Simulation summary

Calculations on trigonal VMgTeO$_{6}$ in P$\bar{3}$1c with DFT-r2SCAN yield a d$_{NN}$(Te–O) of 1.93 Å, a d$_{NN}$(V–O) of 1.93 Å and a d$_{NN}$(Mg–O) of 2.16 Å.